DFT results

compound & symmetry & system & theory & result \\
\hline
ScTaRuFe & P4mm, No. 99 & (110) surface, film thickness 6.6 Å & PBEsol & density of states within about 0.2 eV of the Fermi level 0.985 states/eV per atom; spin polarisation near the Fermi level -30.07 %; largest spin moment on one atom 1.070 μB \\
Li3AgF4 & Im-3m & - & PBEsol & density 4.146 g/cm³; mean distance to the nearest neighbour 2.370 Å; lattice constant a 5.473 Å; mean distance from Ag to its 8 nearest neighbours 2.370 Å; mean distance from Li to its 8 nearest neighbours 2.370 Å \\
PdNiGe & Pmn2$_1$, No. 31 & (100) surface, film thickness 3.9 Å & PBEsol & surface energy 1.65 J/m2 \\
NbWMoC3 & P3m1 & N substituting for C (next to 3 Mo and 3 Nb), 1 in 12 & rev-vdW-DF2 & density of states within about 0.4 eV of the Fermi level 0.325 states/eV per atom \\